HSE gives Be at the Si position in 3C-CSi (3C polytype, charge 0, spin 1, about C2v symmetry, nucleus: Si with 4 C at 1.86 to 1.89 Å, 3.66 Å from the atom with the most spin, mean of 2 alike) (remark: the isotropic part lacks core polarization) an isotropic ²⁹Si hyperfine coupling a of 3.44 MHz and an axial ²⁹Si hyperfine coupling b (A∥ = a + 2b) of -0.28 MHz.

DD-PBE0 on HSE06 geometries gives the S–Te complex (S_Si–Te_Si) in Si (charge +1, spin 1/2, about Cs symmetry, nucleus: Si with 4 Si at 2.35 to 2.36 Å, 3.87 Å from the atom with the most spin) (remark: probably depends on the cell's size; sensitive to the k-mesh; the isotropic part lacks core polarization) an isotropic ²⁹Si hyperfine coupling a of -16.6 MHz and an axial ²⁹Si hyperfine coupling b (A∥ = a + 2b) of -0.58 MHz.